Simulation summary

We ran r2SCAN-D4/SMD//B3LYP-D4 on HO$_2$⁻ oxidation of the germanium–hydrogen bond of Ge(GeH$_3$)$_2$F-H, a cluster representing germanium, in aqueous medium (3 further explicit waters, etchant at 1 mol/L, multistep oxidation) (remark: this method missed its lab check; ωB97M-V's barriers for Ge and SiGe are far above those from measured etch rates) and found that its free energy of activation ΔG$_{act}$ (25 °C, max. rise from reactants or any prior minimum) is 69.1 kJ mol⁻¹ and its log10(k$_{Eyring}$/s⁻¹) per bond at 25 °C with 1 mol/L etchant is 0.7.

We ran ωB97M-V/SMD//B3LYP-D4 on HF-mediated hydrolytic cleavage of the Si–F bond of SiH$_3$-F in water (3 further explicit waters, etchant at 1 mol/L, an alternative to the lowest path found, associative path) (remark: this method missed its lab check) and found that its free energy of activation ΔG$_{act}$ (25 °C, max. rise from reactants or any prior minimum) is 67.6 kJ mol⁻¹.

When the aqueous oxidation of the Si-Ge bond of SiH(OH)2-GeH3 (a cluster model of SiGe) by H2O2 (3 further explicit waters, etchant at 1 mol/L, multistep oxidation) is calculated with r2SCAN-D4/SMD//B3LYP-D4 (remark: this method missed its lab check; ωB97M-V's barriers for Ge and SiGe are far above those from measured etch rates), the free energy of activation ΔG$_{act}$ (25 °C, max. rise from reactants or any prior minimum) is 61.9 kJ mol⁻¹ and the log10(k$_{Eyring}$/s⁻¹) per bond at 25 °C with 1 mol/L etchant is 2.0.

We ran DLPNO-CCSD(T)/CBS//B3LYP-D4 plus ωB97M-V/SMD solvation on the aqueous reaction of HCl with Si(NH$_2$)$_2$F–NHSiH$_3$ (a molecular model of silicon nitride) to cleave the Si–N linkage (3 further explicit waters, etchant at 1 mol/L, its parts already together, an alternative to the lowest path found, associative path) (remark: this method missed its lab check; ωB97M-V's Si-N barriers are far below those from measured etch rates) and found that its free energy of activation ΔG$_{act}$ (25 °C, max. rise from reactants or any prior minimum) is 117.9 kJ mol⁻¹.

We ran ωB97M-V/SMD//B3LYP-D4 on Si–O bond cleavage in Si(OH)F$_2$-OSiH$_3$ (a cluster model of SiO$_2$) by H$_3$PO$_4$ in aqueous solution (3 further explicit waters, etchant at 1 mol/L, associative path) (remark: this method missed its lab check) and found that its free energy of activation ΔG$_{act}$ (25 °C, max. rise from reactants or any prior minimum) is 48.3 kJ mol⁻¹, its log10(k$_{Eyring}$/s⁻¹) per bond at 25 °C with 1 mol/L etchant is 4.3 and its Eyring log(k$_2$/M⁻¹ s⁻¹) per bond at 25 °C and infinite dilution is 4.3.

When the aqueous cleavage of the Si-O bond of Si(OH)3-OH by HF (no further explicit waters, etchant at 1 mol/L, associative path) is calculated with ωB97M-V/C-PCM//B3LYP-D4 (remark: this method missed its lab check), the free energy of activation ΔG$_{act}$ (25 °C, max. rise from reactants or any prior minimum) is 99.3 kJ mol⁻¹ and the log10(k$_{Eyring}$/s⁻¹) per bond at 25 °C with 1 mol/L etchant is -4.6.

We ran ωB97M-V/SMD//B3LYP-D4 on the aqueous cleavage of the B-O bond of [B(OH)2F-OSiH3]⁻ (a cluster model of borosilicate glass) by acid hydrolysis with H3O⁺ (3 further explicit waters, etchant at 1 mol/L, dissociative path) (remark: this method missed its lab check) and found that its free energy of activation ΔG$_{act}$ (25 °C, max. rise from reactants or any prior minimum) is 32.5 kJ mol⁻¹, its log10(k$_{Eyring}$/s⁻¹) per bond at 25 °C with 1 mol/L etchant is 7.1 and its Eyring log(k$_2$/M⁻¹ s⁻¹) per bond at 25 °C and infinite dilution is 8.8.

When the aqueous cleavage of the Si-O bond of Si(CH2Cl)(OH)2-OSiH3 (a cluster model of a low-k film or a silane's monolayer) by F⁻ (3 further explicit waters, etchant at 1 mol/L, associative path) is calculated with DLPNO-CCSD(T)/CBS//B3LYP-D4 plus ωB97M-V/SMD solvation (remark: this method missed its lab check), the free energy of activation ΔG$_{act}$ (25 °C, max. rise from reactants or any prior minimum) is 64.7 kJ mol⁻¹ and the log10(k$_{Eyring}$/s⁻¹) per bond at 25 °C with 1 mol/L etchant is 1.5.

We ran LC-ωPBE-D3(BJ)/SMD//B3LYP-D4 on the aqueous cleavage of the Si-O bond of SiF-O at a corner of the cage Si4O6, whose other corners bear H (a cluster model of SiO2) by acid hydrolysis with H3O⁺ (3 further explicit waters, etchant at 1 mol/L, an alternative to the lowest path found, associative path) (remark: this method missed its lab check; probably too high, as the hydronium must stay beside the bond) and found that its free energy of activation ΔG$_{act}$ (25 °C, max. rise from reactants or any prior minimum) is 61.3 kJ mol⁻¹.

When acid-assisted (H$_3$O⁺) Si–N bond breaking by H2O at Si(OH)$_2$-NH in the Si3N4 model ring Si(OH)$_2$NH(SiH$_2$NH)$_3$ in aqueous medium (3 further explicit waters, etchant at 1 mol/L, an alternative to the lowest path found, associative path) is calculated with ωB97M-V/SMD//B3LYP-D4 (remark: this method missed its lab check; ωB97M-V's Si-N barriers are far below those from measured etch rates), the free energy of activation ΔG$_{act}$ (25 °C, max. rise from reactants or any prior minimum) is 49.2 kJ mol⁻¹.

We ran LC-ωPBE-D3(BJ)/SMD//B3LYP-D4 on the aqueous cleavage of the Si-F bond of Si(SiH3)3-F (a cluster model of silicon after a halogen's etch) by HO2⁻ (keeping its O-O bond) (3 further explicit waters, etchant at 1 mol/L, associative path) (remark: this method missed its lab check) and found that its ΔG‡ at 25 °C (maximum rise in G from the reactants or any prior on- or off-path minimum) is 46.4 kJ mol⁻¹ and its log10(k$_{Eyring}$/s⁻¹) per bond at 25 °C with 1 mol/L etchant is 4.7.

We ran ωB97M-V/C-PCM//B3LYP-D4 on Ge–O bond cleavage in GeF$_3$-OGe(OH)$_3$ (a cluster model of GeO$_2$) by H$_3$PO$_4$ in aqueous solution (3 further explicit waters, etchant at 1 mol/L, an alternative to the lowest path found, associative path) (remark: this method missed its lab check; rough, as a constrained structure stands in for a saddle) and found that its free energy of activation ΔG$_{act}$ (25 °C, max. rise from reactants or any prior minimum) is 57.7 kJ mol⁻¹.

We ran LC-ωPBE-D3(BJ)/SMD//B3LYP-D4 on breaking of the Si–Ge bond in the SiGe model compound Si(GeH$_3$)(OH)$_2$-GeH$_3$ by HF combined with ethanoic acid under aqueous conditions (3 further explicit waters, etchant at 1 mol/L, its parts already together, associative path) (remark: this method missed its lab check; ωB97M-V's barriers for Ge and SiGe are far above those from measured etch rates) and found that its free energy of activation ΔG$_{act}$ (25 °C, max. rise from reactants or any prior minimum) is 71.2 kJ mol⁻¹ and its log10 of the per-bond transition state theory rate in s⁻¹ at 25 °C with 1 M preformed etchant complex is 0.3.

We ran PBE0-D3(BJ)/SMD//B3LYP-D4 on the aqueous cleavage of the Si-Si bond of SiH3-SiH3 (a cluster model of silicon) by HF2⁻ with NH4⁺ (3 further explicit waters, etchant at 1 mol/L, its parts already together, associative path) (remark: this method missed its lab check) and found that its free energy of activation ΔG$_{act}$ (25 °C, max. rise from reactants or any prior minimum) is 104.6 kJ mol⁻¹ and its log10 of the per-bond transition state theory rate in s⁻¹ at 25 °C with 1 M preformed etchant complex is -5.5.

When the attack of aqueous F⁻ that breaks the Si–Si bond of the SiGe cluster model SiH(GeH$_3$)$_2$-SiH$_3$ (3 further explicit waters, etchant at 1 mol/L, associative path) is calculated with r2SCAN-D4/SMD//B3LYP-D4 (remark: this method missed its lab check), the free energy of activation ΔG$_{act}$ (25 °C, max. rise from reactants or any prior minimum) is 112.6 kJ mol⁻¹ and the log10(k$_{Eyring}$/s⁻¹) per bond at 25 °C with 1 mol/L etchant is -6.9.

When Sc-O bond breaking by F⁻(aq) in Sc$_2$O$_3$ modeled as a ScF$_2$(H$_2$O)-OSc(OH)$_2$(H$_2$O) cluster (3 further explicit waters, etchant at 1 mol/L, an alternative to the lowest path found, a path on which the metal first binds the new group) is calculated with ωB97M-V/SMD//B3LYP-D4 (remark: this method missed its lab check; the metal has fewer neighbors than in many solids, so may react far more easily than its film; the metal may hold too few waters; ωB97M-V's barriers on metals are below measured ones; forms with a further bridge, which can be much lower, were left out), the free energy of activation ΔG$_{act}$ (25 °C, max. rise from reactants or any prior minimum) is 55.6 kJ mol⁻¹.